First-principles data

[r²SCAN] PbHgSTe (Pmm2, No. 25) (remark: without LO-TO splitting): top optical phonon = 224 cm-1
[GGA-PBEsol] MgHg₃TeSe₃ (Cm, No. 8) (remark: without LO-TO splitting): top optical phonon = 274 cm-1
[MACE-MPA-0 (machine-learned potential)] Nd₃SrN (neodymium strontium nitride) (Pm-3m, No. 221) (remark: without LO-TO splitting): top optical phonon = 121 cm-1
[HISS] Cd₃HgSeTe₃ (R3m, No. 160) (remark: without LO-TO splitting): top optical phonon = 176 cm-1
[GGA-PBEsol] Ag₃NbSe₃Te (R3m, No. 160) (remark: without LO-TO splitting): top optical phonon = 283 cm-1
[PET-OMat-S (machine-learned potential)] ilmenite-type MnNiO3 (R-3), -3% biaxial strain in the (0001) plane (remark: without LO-TO splitting): top optical phonon = 655 cm-1
[r2SCAN+D3(BJ)-ATM] Cs₂MgI₂Cl₂ (I4/mmm, No. 139), -2.25% [100] uniaxial strain, lateral dimensions fixed (remark: without LO-TO splitting): top optical phonon = 209 cm-1
[GFN1-xTB (tight binding)] In4AlP5 (R3m) (remark: without LO-TO splitting): top optical phonon = 372 cm-1